Simulation summary

Task: estimate the B3LYP-D4/C-PCM result for the first transition state in the aqueous oxidation of the Ge-Si bond of GeH(SiH3)(OH)-SiH3 (a cluster model of SiGe) by peracetic acid with HF (3 further explicit waters, etchant at 1 mol/L, its parts already together, multistep oxidation; at this point: Si-O forms and 3 H transfers).
Answer: r(Ge–Si_leaving) 2.406 angstrom and magnitude of the unstable-mode frequency 143 cm-1

Task: estimate the LAK on r²SCAN geometries result for a Zn atom (bonded to 4 O; 2.95 Å from the defect) at interstitial H (charge -1; as H on metal; nearest metals Zn at 1.6 Å, Zn at 1.8 Å, Zn at 2.7 Å, Zn at 3.0 Å and Ga at 3.1 Å) in amorphous 1:1:4 indium-gallium-zinc oxide (remark: such values missed their lab check; a learned potential made the glass; usually not the lowest form at this charge).
Answer: ⁶⁷Zn quadrupole coupling constant (C_Q) -14.2 MHz

Task: estimate the TASK on r²SCAN+rVV10 geometries result for a RuAl/Hf₀.₅Zr₀.₅O₂/RuAl capacitor (polar Pca2_1 (001) film, (110) electrodes, short-circuited) (8 cation planes thick, ordered alloy, CsCl-type RuAl strained to fit the film, abrupt single-domain model, polarization counted from cubic fluorite, with 1/2 O removed and 1/2 F added for each outermost cation at its top interface, polarized away from the top interface) (remark: not checked against measurements).
Answer: electron barrier shift ΔΦ_e at the upper interface (nonstoichiometric minus stoichiometric) -0.16 eV

Task: estimate the LDA on r²SCAN+rVV10 geometries result for substitutional W on the Ti site at the (101)-oriented head-to-tail 90° domain wall of tetragonal PbTiO₃ (charge: +2, defect position (nonpolar parent cell): (0.5, 0.5, 0.5), domain-wall area per defect: 89 Å²) (remark: not checked against measurements; the periodic cell distorts the wall's potential step; uncorrected for its images' field, which can attract the wall).
Answer: defect–domain-wall binding energy (positive = attractive) 0.087 eV and absolute difference in defect energy between the two domains 0.005 eV

Q: What does PBEsol on HSE06 geometries give for Si on P's site in zinc-blende InP in F-43m (charge 0, spin 1/2, about Cs symmetry, nucleus: P with 4 In at 2.55 to 2.57 Å, 4.16 Å from the atom with the most spin) (remark: sensitive to the k-mesh)?
A: The spin density integrated over the atom's Voronoi cell is 0.023 electrons.

Q: What does HSE06 on r²SCAN geometries give for interstitial F at the 90° Shockley partial in Ge in Fd-3m (Burgers vector 1/6⟨112⟩, line along ⟨110⟩, glide plane (111), core structure: glide set, with the single-period reconstruction, one defect per 16.1 Å of line) (remark: the same calculation in r2SCAN missed its lab check in Si; the clean core has a lower form, which was corrected for; an electronic state is unsure)?
A: The defect–dislocation interaction energy, attraction counted as positive, Fermi energy 0.04 eV above the valence band edge is 0.80 eV and the defect–dislocation interaction energy, attraction counted as positive, Fermi energy 0.61 eV above the valence band edge is 0.63 eV.

Q: What does r2SCAN give for an O atom (bonded to 2 In and 1 Ga; to 3 In and 1 Ga without the defect; 2.52 Å from the defect) at interstitial H (charge -1; as a hydroxyl; nearest metals In at 2.4 Å, In at 2.5 Å, In at 2.5 Å, In at 2.6 Å and Ga at 3.0 Å) in amorphous indium gallium oxide with an atomic In:Ga ratio of 2:1 (remark: such values missed their lab check; a learned potential made the glass; metals trap two of the electrons, and in HSE06 such forms are almost never as stable as charge +1; includes a lasting rearrangement of the glass; the sign means little, as η is near 1)?
A: The ¹⁷O quadrupolar coupling constant C_Q is -4.23 MHz and the electric field gradient asymmetry parameter is 1.

Task: estimate the RPBE//rev-vdW-DF2 result for NO* on Al/Cu-terminated θ-CuAl₂(101) (remark: the same calculation in rev-vdW-DF2 missed its lab check).
Answer: E_ads (negative if bound) -2.15 eV and formation energy w.r.t. NH₃(g) + H₂O(g) + H₂(g) 1.94 eV

Q: What does r²SCAN with HSE06 band edges give for an interstitial manganese atom (Mnᵢ) in C-type yttrium(III) oxide (remark: a lower state may be missing)?
A: The highest stable charge q is 4 e.

Task: estimate the r²SCAN+rVV10 result for the band of the rock of GeH3 bonded to Ir (mixed with the bend of IrH bonded to 9 Ir; 2 modes per cell) at the reacting site after the step GeH4 → GeH3* + H* on bare Ir(111) (1.0 nm² cell) (remark: not checked against measurements; the product may have lower forms).
Answer: infrared intensity I_⊥ (per cell, field perpendicular to the surface plane) 0.0 km/mol

Task: estimate the HSE06 ΔSCF on r²SCAN+rVV10 geometries result for a surface Cu atom (bonded to O; 2.8 Å below the adsorbate-free surface's top heavy atom) beside reacted Si2Cl6 (split into Cl4Si2 (on Cu and O) and 2 × Cl (on Cu)) on clean Cu₂O(111) (coverage 0.81 × 10¹⁴ cm⁻²) (remark: its lab check passed, but had no case like this; another termination may be more stable; the surface is metastable, as it has a lower form; other products may be lower; less sure, as electrons probably drifted into a level that the hole pulls down; less sure for a transition metal in a compound).
Answer: Cu 2p3/2 chemical shift referenced to the substrate's own Cu 2p3/2 line 0.12 eV

Q: What does HSE06 on r²SCAN geometries give for an O atom (neighbours Zn at 1.92 Å (which has 4 O), Zn at 1.95 Å (3 O), Zn at 2.04 Å (4 O), Zn at 2.08 Å (4 O); 3.32 Å from the defect) at an O vacancy (charge 0; the missing O was bonded to 1 In and 3 Zn; nearest metals Zn at 1.7 Å, In at 1.8 Å, Zn at 2.1 Å, Zn at 2.2 Å and Zn at 3.2 Å) in amorphous indium zinc oxide with an atomic In:Zn ratio of 1:5 (remark: such values missed their lab check; a learned potential made the glass; includes a lasting rearrangement of the glass)?
A: The ¹⁷O quadrupolar coupling constant C_Q is 3.76 MHz and the electric field gradient asymmetry parameter is 0.09.

Task: estimate the binary-encounter-Bethe (BEB) theory on G0W0 levels//ωB97X-D3(BJ) result for gaseous Al(acac)2 (name: bis(acetylacetonato)aluminium) (remark: not checked against measurements).
Answer: total electron-impact ionization cross section at 8 eV 0.728 Å², total electron-impact ionization cross section at 10 eV 1.39 Å², total electron-impact ionization cross section at 12 eV 2.54 Å², total electron-impact ionization cross section at 15 eV 5.54 Å², total electron-impact ionization cross section at 20 eV 12.6 Å² and total electron-impact ionization cross section at 30 eV 23.4 Å²

Task: estimate the rev-vdW-DF2 result for an ordered monolayer of the silanetriol C10H7F17O3Si (O-H* + R-Si(OH)3 → O-Si(OH)2R* + H2O, R = 1H,1H,2H,2H-perfluorodecyl) on α-quartz SiO2(10-10) with 7.6 vicinal silanols per nm² (remark: not checked against measurements; the silanes aren't cross-linked; a small difference, which magnifies errors).
Answer: ΔE_rxn per additional molecule for a coverage change from 2.55 to 3.82 nm⁻² (exothermic if negative) -1.2 eV

Q: What does rev-vdW-DF2 give for Si₃H₈* dissociation into SiH₃SiH₂SiH₂* and H* on Si-terminated CoSi₂(111) with 9.0 preadsorbed Cl atoms per nm² (slab area 1.12 × 10⁻¹⁴ cm² per cell) (remark: not checked against measurements; the surface itself rearranges; the layer rearranges into a higher form than its reference, and a lower one may exist; may include a further rebuilding of the surface)?
A: The reaction energy at infinite separation of the adsorbed species is 0.44 eV.

Q: What does r2SCAN give for interstitially incorporated Fe in amorphous Al₂O₃ (charge state 0, averaged over the lowest-energy site in each cell) (remark: a learned potential made the glass)?
A: The Q_B(Fe) is 0.17 e and the total magnetic moment is 2.5 μB.